Simulation summary

With HSE06//r2SCAN+rVV10, we obtain for the reaction HF(g) → HF(surface, split or whole) on HF/GeO2(110) (rutile, 5.6 molecules nm⁻² adsorbed on the clean surface) (cell area 1.07 nm²) (remark: not checked against measurements; sensitive to the slab's thickness) a mean reaction energy (from zero up to this coverage) of -1.33 eV and a mean reaction energy (from 3.7 per nm² up to this coverage) of -1.08 eV.